First-principles data

[harmonic transition-state theory on rev-vdW-DF2] I-transfer step from adsorbed MoOI₄ to the Mo(321) surface, MoOI₄* → MoOI₃* + I* (remark: this method missed its lab check on barriers; a pose with a barely broken bond is lower): log10 of the reverse rate constant in s⁻¹ at 300 °C, per site at unit coverages = -4.6